Computed values

SiHCl2* → SiHCl* + Cl* on Rh(211)
functional: RPBE//rev-vdW-DF2
ETS − EIS, with the adsorbed reactant as initial state: 0.01 eV

Pd3Be (Cmcm), r2SCAN structure, axes a < c < b
functional: r2SCAN + Boltzmann transport with a constant mean free path
remark: this method missed its lab check
low-field Hall coefficient R0 for H ∥ a at T = 295 K: -1.73 ×10⁻¹⁰ m³/C
weak-field ordinary Hall coefficient at 295 K with the magnetic field along the b axis: -2.02 ×10⁻¹⁰ m³/C
low-field ordinary RH (295 K, H ∥ c): -1.36 ×10⁻¹⁰ m³/C
orientationally averaged weak-field ordinary Hall coefficient at 295 K: -1.71 ×10⁻¹⁰ m³/C

gas-phase reaction Pb(NEt2)2 → PbH(NEt2) + EtN=CHMe
functional: transition-state theory on ωB97M-V//PBE0-D3(BJ)
remark: not checked against measurements
log10 k∞ (s⁻¹) at 200 °C: 0.8
log10 k∞ (s⁻¹) at 300 °C: 3.0
log10 k∞ (s⁻¹) at 400 °C: 4.6

gas-phase electron–TaCl4Br collision process yielding the TaCl4⁺ fragment ion, a neutral Br atom and 2 free electrons
functional: ωB97M-V//ωB97X-D3(BJ)
remark: not checked against measurements
0 K thermochemical limit for the reaction: 10.00 eV

Ge–Te bond oxidation in GeH2(OH)-TeGeH3 (GeTe cluster model) by aqueous H2O2, 3 additional explicit water molecules, 1 M etchant, stepwise oxidation
functional: ωB97M-V/SMD//B3LYP-D4
remark: this method missed its lab check; in ωB97M-V/SMD it lies below a neighboring minimum, so is no barrier from that side
ΔG(TS2, 2 H transfers) vs. separated reactants at 25 °C: -105.8 kJ/mol

(-111) surface of β-ZrF4, top Zr atom (originally bonded to 6 F) carrying 1 TMEDA (TMEDA = tetramethylethylenediamine), 1.80 nm² surface cell
functional: r2SCAN+rVV10
net Bader charge on the Zr atom: 2.82 e
net Bader charge of all ligands: 0.29 e
outward displacement of the Zr atom: 0.27 Å
shortest bond length between the Zr atom and the surface: 2.09 Å
number of surface atoms still bonded to the Zr atom: 5

silicon (100) surface in the 2×1 reconstruction with one hydrogen atom bonded to each dimer atom, C atom (in C3H9Si; bonded to 3 H and Si; one of 3 alike) of the adsorbed product of the step Si-H* + SiMe3(NMe2) → Si-SiMe3* + HNMe2, at a coverage of 0.85/nm²
functional: r2SCAN ΔSCF on r2SCAN+rVV10 geometries
remark: its lab check passed, but had no case like this; the product may have lower forms
C 1s XPS peak position on a binding-energy scale zeroed at the adsorbate-free surface's vacuum level and calibrated with one measured line: 288.67 eV

freestanding (001)-oriented HfO2 thin film 3 cation layers thick, cut from the ferroelectric orthorhombic Pca2_1 phase, c as polar axis, F⁻ bound to the positive polar surface and F on O sites of the negative one, areal density 1 per 26 Å² each
functional: one-shot HSE06 on r2SCAN+rVV10 orbitals and geometries
remark: this method missed its lab check; the k-mesh can miss a band edge
IE from the bulk valence band edge (P⁺ face): 7.67 eV
ionisation energy from the bulk band edge (polarisation's negative face): 9.03 eV

InGaZnO4 with an amorphous structure, Zn atom (bonded to 5 O; 2.66 Å from the defect) at interstitial H (charge +1; as a hydroxyl; nearest metals Ga at 2.5 Å, Zn at 2.6 Å, Zn at 2.7 Å, In at 2.7 Å and Zn at 3.1 Å)
functional: r2SCAN meta-GGA
remark: not checked against measurements; a learned potential made the glass; without the cell's charged background, about 0.2 eV higher per unit of positive charge; with the core hole its sign may differ
initial-state ΔBE(Zn 1s) vs. the Zn mean in the defect-free film: -0.36 eV
change in the atom's initial-state Zn 1s binding energy on introducing the defect: 0.06 eV

bare W(110) slab, bis(ethylbenzene)molybdenum adsorbed on a full inhibitor layer of butanethiol (bound by BuSH → C4H9* + S* + ½ H2; 2.7 per nm²), less one molecule per cell,, 1.48 nm² supercell
functional: transition-state theory on r2SCAN+rVV10
remark: not checked against measurements; a structure isn't fully relaxed; with estimated vibrations
kB T² d ln k_des/dT for molecular desorption at 250 °C: 1.12 eV
base-10 logarithm of the Arrhenius A factor for non-dissociative desorption in s⁻¹ at 250 °C: 18.4
log10 of the rate coefficient for molecular desorption in s⁻¹ at 150 °C: 5.1
log10 of the rate coefficient for molecular desorption in s⁻¹ at 250 °C: 7.7
log10 of the rate coefficient for molecular desorption in s⁻¹ at 350 °C: 9.4

a-In-Zn-O (cation ratio In:Zn = 1:3), Zn atom (neighbours O at 1.89, 1.90, 2.11 and 2.26 Å; nearest metal Zn at 2.85 Å; 3.63 Å from the defect) at interstitial H (charge +1; as a hydroxyl; nearest metals Zn at 2.1 Å, Zn at 2.4 Å, In at 2.6 Å, In at 2.7 Å and Zn at 2.7 Å)
functional: LAK ΔSCF on r2SCAN geometries
remark: not checked against measurements; a learned potential made the glass; includes a lasting rearrangement of the glass; without the cell's charged background, about 0.2 eV higher per unit of positive charge
Zn 2p BE shift vs. mean Zn BE of the defect-free film: 0.66 eV

ScSi (Cmcm), stoichiometric composition
functional: PBEsol + transition-state theory with r2SCAN vibrations
remark: the same calculation in r2SCAN missed its lab check on diffusion in compounds; a lower path may exist
local Arrhenius slope at 300 °C, as an activation energy, of the net-transport (not tracer) diffusivity of Si in the b direction: 4.97 eV
log10 D_Si (cm²/s) at 100 °C, ∥ b, net transport, not tracer: -66.0
log10 D_Si (cm²/s) at 300 °C, ∥ b, net transport, not tracer: -42.5
log10 D_Si (cm²/s) at 400 °C, ∥ b, net transport, not tracer: -36.1